1. [Cr(HPO₄)(H₂O)₅]⁺ dissolved in water, octahedral, quartet, ligand bound by 1 phosphoryl O, protonated at phosphoryl O; ligand, in any protonation state: phosphate: ωB97M-V/SMD//B3LYP-D4 with 12 explicit outer waters total intrinsic atomic orbital charge on the outer waters 0.50 e